Calculated properties

At the r²SCAN+rVV10//rev-vdW-DF2 level, SiH3N(CH3)2 adsorbed on the (010) surface of ScSi with mixed Sc/Si termination (lattice parameters c < a < b) (remark: the same calculation in rev-vdW-DF2 missed its lab check; some starts fell apart, so it may be short-lived) shows an adsorption energy (negative if bound) of -1.85 eV and a formation energy (against CH4(g), NH3(g), SiH4(g) and H2(g)) of 0.00 eV.

According to rev-vdW-DF2, a MoOCl4 adsorbate on Si-terminated Mo3Si(110) bearing 7.4 Cl atoms nm⁻² (surface cell area 1.35 nm²) (remark: this method missed its lab check on clean surfaces; the layer rearranges into a higher form than its reference, and a lower one may exist) has an adsorption energy (negative if bound) of -1.12 eV.

At the RPBE-D3//r²SCAN+rVV10 level, MoF6 on GaN(0001), top Ga atoms three-quarters OH-terminated and one-quarter H2O-terminated (0.95 intact molecules per nm²) (remark: not checked against measurements; partly dissociated, with a bond stretched by over 18%; the slab has an unscreened polarization field; the surface is metastable, as it has a lower form; at best metastable, as a reacted form is lower in r2SCAN+rVV10; a bond of the surface opens) shows an adsorption energy (negative if bound) of -0.50 eV.

According to r²SCAN+rVV10//rev-vdW-DF2, NH3 adsorbed on Si-terminated NbSi2(10-12) precovered with 5.9 N per nm² (1.53 nm² cell) (remark: the same calculation in rev-vdW-DF2 missed its lab check on clean surfaces; the surface itself rearranges; the layer rearranges into a lower form than its reference; an adsorbed state may be short-lived) has an adsorption energy (negative if bound) of -1.25 eV and a change in adsorption energy from the clean surface (positive if weaker) of -0.28 eV.

At the HSE06-D3//r²SCAN+rVV10 level, SiH2(NHtBu)2 adsorbed on bare bixbyite Y2O3(111) (0.52 intact molecules per nm²) (remark: not checked against measurements) shows an adsorption energy (negative if bound) of -2.66 eV.

At the rev-vdW-DF2 level, Ru(acac)2(CO)2 adsorbed on Ru(0001) precovered with 12.6 Si per nm² (1.59 nm² cell, acac: acetylacetonate) (remark: this method missed its lab check on clean surfaces; the surface itself rearranges; an adsorbed state may be short-lived; the layer has a lower arrangement that the search missed; the search may have missed a lower arrangement of the layer) shows an adsorption energy (negative if bound) of -1.12 eV and a change in adsorption energy from the clean surface (positive if weaker) of 1.77 eV.

According to rev-vdW-DF2, CH3 adsorbed on Co/Si-terminated CoSi(100) precovered with 3.2 Me-amd per nm² (1.56 nm² cell, Me-amd: N,N'-dimethylacetamidinate) (remark: this method missed its lab check on clean surfaces; the layer has a lower arrangement that the search missed) has an adsorption energy (negative if bound) of -2.06 eV.

According to rev-vdW-DF2, HCOOH adsorbed on Ir(111) already carrying 2.9 PF3 adsorbates per square nanometre (surface cell area 1.03 nm²) (remark: this method missed its lab check on clean surfaces) has an adsorption energy (negative if bound) of -0.76 eV and a change in adsorption energy from the clean surface (positive if weaker) of -0.02 eV.

According to rev-vdW-DF2, AlCl3 adsorbed on the PF3-precovered (3.2 nm⁻²), Al/Ni-terminated NiAl(110) surface (surface cell area 0.94 nm²) (remark: this method missed its lab check on clean surfaces) has an adsorption energy (negative if bound) of -1.33 eV and a change in adsorption energy from the clean surface (positive if weaker) of 0.36 eV.

At the optB88-vdW//rev-vdW-DF2 level, IrF6 adsorbed on the CH3CH(CH2)CH3-precovered (2.9 nm⁻²), Al/Ir-terminated IrAl(110) surface (surface cell area 1.02 nm²) (remark: the same calculation in rev-vdW-DF2 missed its lab check on clean surfaces) shows an adsorption energy (negative if bound) of -5.71 eV.

At the ωB97M-V//r²SCAN+rVV10 level, CH4 on clean diamond(100) with an (2×1) reconstruction of unbuckled dimers (0.99 intact molecules per nm²) (remark: the same calculation in r2SCAN+rVV10 missed its lab check) shows an adsorption energy (negative if bound) of -0.19 eV.

According to rev-vdW-DF2, Ni(CO)4 adsorbed on Si-terminated NiSi2(111) precovered with 5.2 CH3 per nm² (1.15 nm² cell) (remark: this method missed its lab check on clean surfaces) has an adsorption energy (negative if bound) of -0.36 eV and a change in adsorption energy from the clean surface (positive if weaker) of 0.01 eV.

According to r²SCAN+rVV10//rev-vdW-DF2, CO(ads) on C-precovered Mo(110) with an C areal density of 11.6 × 10^14 cm⁻² (surface cell area 1.12 nm²) (remark: the same calculation in rev-vdW-DF2 missed its lab check on clean surfaces; the surface itself rearranges; the layer rearranges into a lower form than its reference; the search may have missed a lower arrangement of the layer; may include a further rebuilding of the surface) has an adsorption energy (negative if bound) of -1.90 eV and a change in adsorption energy from the clean surface (positive if weaker) of 0.26 eV.

At the r²SCAN+rVV10 level, C2H6 adsorbed on bare Cu(100) (coverage 0.99 per nm², intact) (remark: this method missed its lab check) shows an adsorption energy (negative if bound) of -0.31 eV.

According to optB88-vdW//rev-vdW-DF2, MoF6_ad on the Si termination of tetragonal MoSi2(112) already bearing H adatoms at an areal density of 7.3 nm⁻² (surface cell area 1.24 nm²) (remark: the same calculation in rev-vdW-DF2 missed its lab check on clean surfaces; the layer rearranges into a higher form than its reference, and a lower one may exist; a ligand has nearly left the adsorbed molecule) has an adsorption energy (negative if bound) of -2.18 eV and a change in adsorption energy from the clean surface (positive if weaker) of 0.51 eV.

According to rev-vdW-DF2, Rh(CH2CHCH2)(CO)2(ads) on O-precovered Rh(211) with an O areal density of 7.5 × 10^14 cm⁻² (surface cell area 1.07 nm²) (remark: this method missed its lab check on clean surfaces; the layer rearranges into a higher form than its reference, and a lower one may exist) has an adsorption energy (negative if bound) of -2.45 eV.

At the optB88-vdW//rev-vdW-DF2 level, an AlI3 adsorbate on Al-terminated Al3Ta(110) bearing 15.1 F atoms nm⁻² (surface cell area 1.4 nm²) (remark: the same calculation in rev-vdW-DF2 missed its lab check on clean surfaces; the surface itself rearranges; the layer rearranges into a lower form than its reference; it may split as it lands; the layer has a lower arrangement that the search missed; the search may have missed a lower arrangement of the layer; may include a further rebuilding of the surface) shows an adsorption energy (negative if bound) of -0.80 eV.

According to HSE06-D3//r²SCAN+rVV10, EtOH adsorbed on Si(111), with one F on each top Si atom (0.87 intact molecules per nm²) (remark: not checked against measurements; an idealized termination) has an adsorption energy (negative if bound) of -0.31 eV.

At the rev-vdW-DF2//r²SCAN+rVV10 level, ZrCl4 adsorption on GaAs(110) bearing Ga–OH and As–H terminations, one per top atom (0.74 intact molecules per nm²) (remark: not checked against measurements; the surface is metastable, as it has a lower form; at best metastable, as a reacted form is lower in r2SCAN+rVV10) shows an adsorption energy (negative if bound) of -1.45 eV.

At the optB88-vdW//rev-vdW-DF2 level, CoCl2 adsorbed on Si-terminated CoSi2(111) precovered with 5.4 Co per nm² (1.12 nm² cell) (remark: the same calculation in rev-vdW-DF2 missed its lab check on clean surfaces) shows an adsorption energy (negative if bound) of -3.83 eV and a change in adsorption energy from the clean surface (positive if weaker) of -0.46 eV.

At the rev-vdW-DF2//r²SCAN+rVV10 level, H2 adsorption on OH- and H-covered Ge(100)-2×1, one OH and one H per dimer, all OH on the same side of the row (0.78 intact molecules per nm²) (remark: not checked against measurements) shows an adsorption energy (negative if bound) of -0.08 eV.

At the optB88-vdW//rev-vdW-DF2 level, atomic I adsorbed on Al-terminated θ-CuAl2(001) precovered with 3.4 CH3CH(CH2)CH3 per nm² (surface cell area 1.46 nm²) (remark: the same calculation in rev-vdW-DF2 missed its lab check on clean surfaces; the surface itself rearranges) shows an adsorption energy (negative if bound) of -2.94 eV and a change in adsorption energy from the clean surface (positive if weaker) of -0.11 eV.

At the RPBE//rev-vdW-DF2 level, SiH4 adsorbed on Si-terminated IrSi(011) (b < a < c) precovered with 8.9 Cl nm⁻² (surface cell area 1.57 nm²) (remark: the same calculation in rev-vdW-DF2 missed its lab check on clean surfaces) shows an adsorption energy (negative if bound) of 0.09 eV.

At the HSE06-D3//r²SCAN+rVV10 level, BF3 on anatase TiO2(101) fluorinated to 5.2 nm⁻² terminal F plus 5.2 nm⁻² bridging F (0.86 intact molecules per nm²) (remark: not checked against measurements) shows an adsorption energy (negative if bound) of -0.24 eV.